DFT results

We ran a mean-field microkinetic model on RPBE//rev-vdW-DF2 (worse than guessing on published processes) on thermal atomic layer deposition of Ru on Ru(0001) using RuCl₄, CH₃CH₂I and H₂, pulsed in that order (doses: 10 Pa for 2 s then 100 Pa for 10 s then 100 Pa for 10 s, with 5 s purges) (remark: this model missed its lab check; no growth of Ru; that may be false, as this functional puts deposition too far uphill) and found that its net GPC (Ru, 100 °C) is 0.062 atoms/nm².
When the reaction Mo(CO)6 → Mo(CO)5* + CO at a full inhibitor layer of 2,2,6,6-tetramethyl-3,5-heptanedione (enol) (bound by Hthd + NH2* → C11H19O2* + NH3; 1.7 per nm²) on amorphous Si3N4 with 4.3 NH2 and 4.3 NH per nm² (1.16 nm² cell, gas at 10 Pa) is calculated with transition-state theory on optB88-vdW//r²SCAN+rVV10 (remark: not checked against measurements; from a constrained structure, not a true saddle; its edge-sharing tetrahedra may be unusually reactive; one patch of a glass that a learned potential made; the final products' energy is unknown; the slab has a lower form; with estimated vibrations), the log10 of the net turnover frequency in s⁻¹ at 150 °C, neglecting competing reactions is -61.1, the log10 of the net turnover frequency in s⁻¹ at 250 °C, neglecting competing reactions is -49.5 and the log10 of the net turnover frequency in s⁻¹ at 350 °C, neglecting competing reactions is -41.6.
We ran ωB97M-V/SMD//B3LYP-D4 on the cleavage of the Ge–Sn bond by aqueous OH⁻ in the GeH₂(OH)-SnH₃ cluster model of GeSn (reactants plus 3 explicit H2O, etchant conc. 1 M, direct non-adduct route) (remark: this method missed its lab check; the change with temperature is unreliable) and found that its Gibbs energy of activation at 80 °C taken as the largest increase from the reactants or any preceding minimum is 87.8 kJ mol⁻¹ and its log10 of the Eyring rate constant per bond (s⁻¹) at 80 °C and 1 M etchant is -0.1.
We ran r2SCAN on an As-for-Si substitution adjacent to an O vacancy (AsSi–VO) in quartz (SiO₂) (P3₂21) (total spin moment of 0 μB in the +1 charge state and 1 μB in the 0 charge state, with a metastable structure in the +1 charge state) (remark: such values missed their lab check) and found that its Franck–Condon shift d_FC in charge state +1, from the geometry of charge state 0 is 1.70 eV, its S_HR in charge state +1, from the geometry of charge state 0 is 75, its ħω_eff, charge state q = +1, along the +1/0 configuration coordinate is 19 meV, its Franck–Condon shift d_FC in charge state 0, from the geometry of charge state +1 is 1.90 eV, its S_HR in charge state 0, from the geometry of charge state +1 is 78 and its ħω_eff, charge state q = 0, along the +1/0 configuration coordinate is 21 meV.